Calculated properties

wurtzite AlN [P63mc], B on Al's site next to Sc on Al's site, charge -1, spin 1/2, about C1 symmetry, nucleus: N with 4 Al at 1.89 to 1.94 Å and 1 Sc at 2.86 Å, 2.86 Å from the atom with the most spin
functional: HSE06
¹⁴N principal hyperfine coupling constant (smallest in magnitude): 21.8 MHz
nitrogen-14 hyperfine interaction tensor eigenvalue with the middle absolute value: 21.8 MHz
principal ¹⁴N hyperfine coupling constant of largest magnitude: 25.0 MHz
core spin-polarisation contribution to the ¹⁴N Fermi contact term: -0.51 MHz

cubic BN, C-C pair (C$_\text{B}$–C$_\text{B}$), charge -1, spin 1/2, about C1 symmetry, nucleus: N with 3 B at 1.47 to 1.49 Å, 1.95 Å from the atom with the most spin
functional: HSE06
remark: this charge is never the stable one
¹⁴N principal hyperfine coupling constant (smallest in magnitude): 65.7 MHz
nitrogen-14 hyperfine interaction tensor eigenvalue with the middle absolute value: 65.9 MHz
principal ¹⁴N hyperfine coupling constant of largest magnitude: 112 MHz
core spin-polarisation contribution to the ¹⁴N Fermi contact term: -14.5 MHz